{"formula": "Cs18Cu7O8Te5", "sg": "P1, triclinic", "xc": "r2SCAN", "remark": "the magnetic order is undecided", "magnetization M [μ_B/atom]": 0.03}
{"formula": "orthorhombic TmAlO3", "xc": "PBE", "remark": "4f moments left out", "magnetization M [μ_B/atom]": 0.00}
{"formula": "TiRuAs", "sg": "Pnma", "xc": "r2SCAN", "magnetization M [μ_B/atom]": 0.00}
{"formula": "Ar2LaMoF6", "sg": "Fm-3m", "xc": "r2SCAN+U", "magnetization M [μ_B/atom]": 0.00}
{"formula": "KMn2F6", "sg": "Fm-3m, cubic", "xc": "r2SCAN+U", "magnetization M [μ_B/atom]": 1.00}
{"formula": "LiAuCr2O4", "sg": "Cm, monoclinic", "xc": "r2SCAN+U", "magnetization M [μ_B/atom]": 0.00}
{"formula": "LaNi5Ga3", "sg": "Cmcm", "xc": "r2SCAN", "magnetization M [μ_B/atom]": 0.00}
{"formula": "Be2PH", "sg": "R-3m, rhombohedral", "xc": "r2SCAN", "magnetization M [μ_B/atom]": 0.00}
{"formula": "Ca2CdCl6", "sg": "C2/c, monoclinic", "xc": "r2SCAN+rVV10", "magnetization M [μ_B/atom]": 0.00}
{"formula": "Y3BeI3", "sg": "P-31m, trigonal", "xc": "r2SCAN", "magnetization M [μ_B/atom]": 0.11}
{"formula": "Ce2Ir4Si3P", "sg": "P4mm", "xc": "PBE", "magnetization M [μ_B/atom]": 0.09}
{"formula": "Mn2NiAl", "sg": "P4/mmm, tetragonal", "xc": "PBE", "magnetization M [μ_B/atom]": 0.00}